First-principles data

Compound & Space group & Theory & Plasma frequency [eV] & Rms Fermi velocity [×10⁵ m/s] & Resistivity times mean free path [×10⁻¹⁶ Ω m²] & Lowest plasma frequency [eV] & Highest plasma frequency [eV] & Resistivity times mean free path along best axis [×10⁻¹⁶ Ω m²] \\
\hline
La$_2$MgZn$_3$Ge$_4$ & P-4m2 & r²SCAN & 3.93 & 6.29 & 22.7 & 1.94 & 4.62 & 17.3 \\